## gas-phase reaction IrH(PF3)4 + NH3 → Ir(NH2)(PF3)4 + H2
transition-state theory on CCSD(T)//PBE0-D3(BJ) results
remark: not checked against measurements; a lower saddle may have been missed; the barrier from the reactants' complex may be much higher
log10 of the rate per molecule in s⁻¹ under 100 Pa of the co-reactant (200 °C): -31.3
log10 of the rate per molecule in s⁻¹ under 100 Pa of the co-reactant (300 °C): -25.0
log10 of the rate per molecule in s⁻¹ under 100 Pa of the co-reactant (400 °C): -20.7

## amorphous In-Zn-O with In:Zn = 1:1, defect-free
HSE06 on r2SCAN geometries results
remark: such values missed their lab check; a learned potential made the glass
mean size of the quadrupole coupling C_Q of ⁶⁷Zn (highest of 4 quenched samples): 23.2 MHz
scatter (1σ) of the mean size of the quadrupole coupling C_Q of ⁶⁷Zn (over 4 quenched samples): 1.7 MHz

## gas-phase reaction PbH4 → PbH2 + H2
r2SCAN-D4//PBE0-D3(BJ) results
remark: not checked against measurements
activation enthalpy at 298 K (one step): 150.6 kJ/mol

## fluorinated m-HfO2(-111) with 18.3 F/nm², reaction Hf* + 4 F* + pyridine(g) → Hf vacancy + HfF4(py)(g) (py = pyridine) at a top Hf atom (originally bonded to already come out onto the surface, 6.3 Å from its site, and has 6 F), in a rebuilt form of the surface, 1.31 nm² cell
r2SCAN+rVV10 results
remark: not checked against measurements; the surface has many rebuilt forms, and lower ones may exist; the surface is metastable, as it has a lower form
overall reaction energy per atom removed: 1.65 eV

## hydrogenated amorphous silicon carbonitride (SiCN:H) with 21% H (modelled as Si46N32C26H28), reaction Si-C + NH3 → Si-NH2 + H-C of one molecule with one Si-C bond, at one 1.88 Å bond picked as typical, with the attacked Si bonded to 2 N and 2 C, and the leaving C to 1 H and 3 Si at angles of 109°, 114° and 116° to the bond
transition-state theory on r2SCAN+rVV10 results
remark: not checked against measurements; the glass is a bond-switching model; this glass's gap and easiest reactions may be those of defects; no tunnelling or back reaction
log10 of the rate constant in s⁻¹ (once the molecule is beside the bond, 400 °C): -1.7
log10 of the rate per bond in s⁻¹ (in equilibrium with the gas at 1 bar, 400 °C): -2.8
log10 of the rate constant in s⁻¹ (once the molecule is beside the bond, 900 °C): 3.3
log10 of the rate per bond in s⁻¹ (in equilibrium with the gas at 1 bar, 900 °C): 0.7

## Ru on Ir(111)-supported pseudomorphic bilayer Cu (one adatom)
transition-state theory on PBEsol with r2SCAN+rVV10's prefactor results
remark: not checked against measurements; the adatom is metastable, as it's lower once it enters or rearranges the surface; it's partly embedded in the top layer; the added element's arrangement is assumed
rate per path of hopping in the easiest direction (25 °C): 310000 s⁻¹
rate per path of hopping in the easiest direction (100 °C): 8.7e+06 s⁻¹
rate per path of hopping in the easiest direction (250 °C): 3.9e+08 s⁻¹
rate per path of hopping in the easiest direction (400 °C): 3.2e+09 s⁻¹

## the aqueous oxidation of the Ge-Si bond of Ge(OSiH3)(SiH3)2-SiH3 (a cluster model of SiGe under its native oxide) by HO2⁻, 3 further explicit waters, etchant at 1 mol/L, multistep oxidation
LC-ωPBE-D3(BJ)/SMD//B3LYP-D4 results
remark: this method missed its lab check
Gibbs energy of the reactant complex relative to the separated reactants (25 °C): 16.0 kJ/mol
Gibbs energy of the first intermediate relative to the separated reactants (adduct, 25 °C): 8.9 kJ/mol
Gibbs energy of the second transition state relative to the separated reactants (Si-O forms and Ge-O breaks, 25 °C): 25.4 kJ/mol
Gibbs energy of the second intermediate relative to the separated reactants (with the bond whole, 25 °C): 21.2 kJ/mol
Gibbs energy of the third transition state relative to the separated reactants (Ge-O forms, Ge-Si breaks, O-O breaks and H transfer, 25 °C): 52.9 kJ/mol
Gibbs energy of the product complex relative to the separated reactants (25 °C): -429.6 kJ/mol

## a-InGaZnO4 model prepared by cooling at 270 K/ps, Zn atom (bonded to 4 O; 3.57 Å from the defect) at an O vacancy holding one H (charge +1; as H on metal; the missing O was bonded to 1 In, 1 Ga and 1 Zn; nearest metals Ga at 2.0 Å, In at 2.1 Å, Zn at 2.7 Å, In at 3.1 Å and Ga at 3.4 Å)
HSE06 on r2SCAN geometries results
remark: such values missed their lab check; a learned potential made the glass; the sign means little, as η is near 1
quadrupole coupling C_Q of ⁶⁷Zn: 18.5 MHz

## bimolecular gas-phase exchange AlF3 + Si2H6 → AlHF2 + SiH3SiH2F
transition-state theory with Eckart tunneling on r2SCAN-D4//ωB97X-D3(BJ) results
remark: not checked against measurements
log10 of the rate constant in cm³ molecule⁻¹ s⁻¹ (100 °C, high-pressure limit): -17.6
log10 of the rate constant in cm³ molecule⁻¹ s⁻¹ (200 °C, high-pressure limit): -16.7
log10 of the rate constant in cm³ molecule⁻¹ s⁻¹ (300 °C, high-pressure limit): -16.2
log10 of the rate constant in cm³ molecule⁻¹ s⁻¹ (400 °C, high-pressure limit): -15.8

## aqueous half-reaction [Fe(C2H9N2)(OH)(H2O)4]³⁺ + e⁻ ⇌ [Fe(C2H8N2)(H2O)4]²⁺ + H2O, ligand, in any protonation state: ethylenediamine
r2SCAN-D4/SMD//B3LYP-D4 with no outer waters and a literature proton hydration energy results
remark: the same calculation in ωB97M-V/SMD missed its lab check; the method's mean absolute error on like measurements is 0.26 V
standard reduction potential vs SHE: 0.58 V

## the reaction CHCHCHCCCO* → CHCHCHCC* + CO* on Ru(10-11)
optB88-vdW//rev-vdW-DF2 results
remark: not checked against measurements
reaction energy (each species adsorbed separately): -1.00 eV

## second transition state in the aqueous cleavage of the In-O bond of [In(OH)3-OSi(OH)3]⁻ (a cluster model of a silicate of In) by F⁻, 3 further explicit waters, etchant at 1 mol/L, a path on which the metal first binds the new group; at this point: 2 H transfers
ωB97M-V/SMD//B3LYP-D4 results
remark: continuum solvation is poor at so high a charge
In-O Wiberg bond order (bond to the leaving group): 0.18
intrinsic atomic orbital charge on the central In: 1.53 e
intrinsic atomic orbital charge on the leaving O: -0.92 e

## Si(111) with a full monolayer of atomic H in atop positions, ordered monolayer of the alkene C6H12 (Si-H* + R-CH=CH2 → Si-CH2CH2R*, R = butyl), 3.91 molecules per nm², 2 per cell
rev-vdW-DF2 results
remark: not checked against measurements
reaction energy per molecule (from the uncoated surface and the gas, negative if favourable): -1.67 eV
reaction energy per area (from the uncoated surface and the gas, negative if favourable): -6.5 eV/nm²

## slab of AlN(0001) passivated with NH2 on ¾ of its uppermost Al atoms and NH3 on the remaining ¼, after one-for-one replacement of NH2 by Cl to a coverage of 3.0 Cl/nm², 1.00 nm² cell
r2SCAN+rVV10 results
remark: from a provisional projection; the polar slab has an unscreened field
mean Cl-Al ICOHP (added Cl bonded to 1 Al): -6.21 eV
mean Cl-Al bond order ICOBI (added Cl bonded to 1 Al): 0.69

## gas-phase dissociation TaEtCl2 → TaEtCl + Cl
r2SCAN-D4//ωB97X-D3(BJ) results
remark: not checked against measurements; a ground state's spin is unsure
bond dissociation energy at 0 K: 4.86 eV

## HF-mediated Si–N bond cleavage in the Si(NH2)3-NHSiF3 cluster model of SiN_x in water, 3 further explicit waters, etchant at 1 mol/L, associative path
ωB97M-V/SMD//B3LYP-D4 results
remark: this method missed its lab check; probably overstates the barrier, as another protonated group would leave first; ωB97M-V's Si-N barriers are far below those from measured etch rates
gas-phase electronic part of the Gibbs energy barrier at 25 °C: 54.3 kJ/mol
continuum solvation part of the Gibbs energy barrier at 25 °C: 25.4 kJ/mol
zero-point part of the Gibbs energy barrier at 25 °C: 1.1 kJ/mol
thermal enthalpy part of the Gibbs energy barrier at 25 °C: -4.6 kJ/mol
entropic (-TΔS) part of the Gibbs energy barrier at 25 °C: 10.7 kJ/mol

## wurtzite GaN [P63mc], vacancy of Ga, charge -1, spin 1, about Cs symmetry, nucleus: Ga with 4 N at 1.92 to 1.95 Å, 1.93 Å from the atom with the most spin, mean of 2 alike
r2SCAN on HSE06 geometries results
net spin on the atom (in its Voronoi cell): -0.004 electrons

## a free-standing (010) film of 5 cation layers cut from θ (C2/m) Al2O3, indexed on a 11.8 × 2.9 × 5.6 Å cell, bare
r2SCAN+rVV10 results
remark: not checked against measurements; it may have no barrier to the lower form; only metastable
mean bond length in cation layer 1 (counted from the face with the higher vacuum level): 1.745 Å
mean bond length in cation layer 2 (counted from the face with the higher vacuum level): 1.801 Å
mean bond length in cation layer 3 (counted from the face with the higher vacuum level): 1.853 Å
mean bond length in cation layer 4 (counted from the face with the higher vacuum level): 1.848 Å
mean bond length in cation layer 5 (counted from the face with the higher vacuum level): 1.743 Å

## InSe/Ga2Te3 heterobilayer with polar α-In2Se3-type Ga2Te3, 1×1 on 1×1 cells, the polar layer strained to fit, the polar layer's dipole away from InSe, which lies on its sixfold side
optB86b-vdW results
remark: not checked against measurements; rough, as the gap is nearly or fully closed
interlayer binding energy: 20.25 meV/Å²
interlayer spacing between the facing atomic planes: 3.120 Å
electrostatic potential step (vacuum above minus below): -0.806 V

## TiN(001)/a-Al2O3/TiN(001) MIM structure with 5.2 added oxygen atoms per nm², model's 29 Al atoms bonded to five O in the amorphous Al2O3 in a stack
PBEsol on r2SCAN geometries results
remark: atoms' shifts narrowly missed their lab check; one small model of the interface; the stack has a lower, rebuilt form; the shift's zero is unsure by a few tenths of an eV; the frozen core made Al's shifts 12% off in test molecules
mean initial-state Al 2p binding-energy shift (relative to the mean line 3 to 5.5 Å from the metal in the amorphous Al2O3): -0.11 eV
lowest initial-state Al 2p binding-energy shift (relative to the mean line 3 to 5.5 Å from the metal in the amorphous Al2O3): -0.79 eV
highest initial-state Al 2p binding-energy shift (relative to the mean line 3 to 5.5 Å from the metal in the amorphous Al2O3): 0.84 eV

## gas-phase reaction AlMe3 + H2S → AlMe2(SH) + CH4
ωB97M(2)//PBE0-D3(BJ) results
remark: not checked against measurements; the barrier from the reactants' complex may be much higher
activation enthalpy at 298 K (one step, from separated reactants): 24.9 kJ/mol

## the gas-phase dissociation InF3(thf)⁺ (rearranged) → InF2(thf)⁺ + F, thf: tetrahydrofuran
ωB97M-V//ωB97X-D3(BJ) results
remark: not checked against measurements
dissociation energy at 0 K: 2.31 eV

## polar orthorhombic (Pca21) HfO2 with 12.5% Ce on the cation sites, the dopants filling adjacent cation planes in turn, normal to the a axis, stress-free, Hf28Ce4O64 cell, single domain, axis 1 the long one and 3 along the polarization as counted from fluorite
r2SCAN+rVV10 results
remark: not checked against measurements
piezoelectric constant e33: -1.80 C/m²
piezoelectric constant e31: -1.58 C/m²
piezoelectric constant e32: -1.66 C/m²
piezoelectric constant e15: -0.20 C/m²
piezoelectric constant e24: 0.64 C/m²

## one Fe atom on free-standing monolayer 1T-PtSe2 with one Se vacancy in the upper face
rev-vdW-DF2 on r2SCAN+rVV10 geometries results
remark: the same calculation in r2SCAN+rVV10 missed its lab check
binding energy (at its deepest site, against the free atom, positive if bound): 4.26 eV
energy relative to an adatom on the pristine sheet (at its deepest site): -2.04 eV